{"formula": "tetragonal Hf₂SiPTe₂", "sg": "P4̄m2", "xc": "rVV10", "DOS within ~0.2 eV of EF [states/eV per atom]": 0.233, "shear modulus (VRH average) [GPa]": 31.89, "isotropic Young's modulus in the Voigt–Reuss–Hill (VRH) scheme [GPa]": 78.83, "elastic stiffness c11 [GPa]": 154.2, "elastic stiffness c12 [GPa]": 27.55, "elastic stiffness c13 [GPa]": 22.36}